Formula & Symmetry & Method & Remark & E_mix (ref. MgV2O6 and MgV2S6, both C2/m) [meV per atom] \\
\hline
MgV2S5O & Cm & LDA & doubtful: it includes the strain energy of another functional's geometry & 32.78 \\